Calculated properties

1. Cu (space group Fm-3m, no. 225), brittle cleavage along a (111) sheet of In solutes occupying Cu lattice sites, Γ_In = 6.03 nm⁻² (1 per 3 primitive 2D cells), cell charge q = 0, cleaved between atomic planes spaced by 2.06 Å: r²SCAN+rVV10 on r²SCAN geometries (remark: not checked against measurements) change in the work of rigid separation from the pure host value, per indium atom -0.95 eV, rigid-block cohesive strength estimated at the separation of maximum traction in r2SCAN 18.0 GPa, peak traction change Δσ<sub>max</sub>/σ<sub>max</sub>,0 relative to the pure crystal (estimated at the r²SCAN peak opening) -25.2 %